Crystal  Symmetry  Method  Result
Sc2NCl2  R-3m  rev-vdW-DF2  depth of a free layer's highest filled level below the vacuum's 4.64 eV; step in the vacuum level across a free layer 0.00 eV; theoretical excess of a free layer's band gap over the crystal's 0.00 eV; net moment of a free layer 0 μB per nm²; exfoliation energy 16.2 meV/Å²
ditellurium iodide  P4/nmm  r²SCAN+rVV10  depth of a free layer's highest filled level below the vacuum's 5.77 eV; step in the vacuum level across a free layer 0.00 eV; theoretical excess of a free layer's band gap over the crystal's 0.00 eV; net moment of a free layer 0 μB per nm²
Ac2BiI2  R-3m  vdW-DF3-opt2  depth of a free layer's highest filled level below the vacuum's 3.79 eV; step in the vacuum level across a free layer 0.00 eV; theoretical excess of a free layer's band gap over the crystal's 0.00 eV; net moment of a free layer 0 μB per nm²